Al<sub>2</sub>Zn<sub>2</sub>Mg<sub>7</sub> (C2/m) / r²SCAN / absorptive part of the interband relative permittivity at 3 eV: 5.4 / absorptive part of the interband relative permittivity at 5 eV: 1.0
perovskite TiYO<sub>3</sub> (Pnma) / r²SCAN+U / mean atoms-in-molecules (AIM) basin volume for Y: 12.1 Å³ / mean atoms-in-molecules (AIM) basin volume for Ti: 7.8 Å³ / mean atoms-in-molecules (AIM) basin volume for O: 12.7 Å³
PaGeV<sub>2</sub>O<sub>8</sub> (Cmm2) / HSE / calculated VBM–CBM gap: 1.99 eV
IrScSr<sub>2</sub>O<sub>6</sub> (C2/m) / r²SCAN / Curie temperature (Tc): 218 K / mean-field ordering temperature: 305 K / Weiss constant θ: 305 K / width of the magnon spectrum: 132 meV